Calculated properties

tungsten (#223), I–vacancy complex, most stable of the nonequivalent W vacancy sites, I neighboring 14 W
functional: RPBE on rescaled r²SCAN geometries
remark: not checked against measurements; the small cell strains the interstitial, raising its energy
binding energy Eb between the vacancy and the I interstitial (zero-point vibrations omitted, positive if binding is favourable): 10.04 eV
zero-point-corrected vacancy binding energy E_bind of interstitial I (ZPE from r2SCAN, positive when binding is favorable): 10.06 eV

clean TiN(100), surface Ti atom (bonded to 5 N, and to O of the adsorbate; level with the adsorbate-free surface's top heavy atom; one of 2 alike) beside reacted BuPO3H2 (split into C4H10O3P (on Ti) and H (on Ti)), adsorption density 0.56 nm⁻²
functional: PBEsol ΔSCF on r²SCAN+rVV10 geometries
remark: its lab check passed, but had no case like this; its calibration, in a metal, may not carry over; other products may be lower
Ti 2p3/2 BE (vs. EF, one-point calibration to experiment): 455.21 eV

Ag at the coincidence interface of Mo(110) with TiN(001), one solute atom per 0.84 nm², matched at 12:10 surface cells, rotated by 26.2°, TiN strained by -1.9% and -4.1%
functional: DFT-r2SCAN
remark: this method missed its lab check; an idealized interface, with no sites tried inside the TiN; the fracture surfaces are metastable
ΔW_sep per solute atom (Rice-Wang), solute on the Mo fracture surface, negative for embrittlement: -1.32 eV
work of separation with solute minus that without, per area (solute on the Mo side of the fracture): -0.25 J m-2

subsurface interstitial O under the Pt(111) surface, the most weakly bound atom of an adsorbed layer of 4.2 O atoms/nm² (2 per cell), with the others left on the surface, most stable site 2.15 to 4.3 Å deep
functional: rev-vdW-DF2
maximum host-atom displacement induced by all O atoms in the cell: 0.55 Å
host-lattice strain energy per cell due to all O atoms: 1.99 eV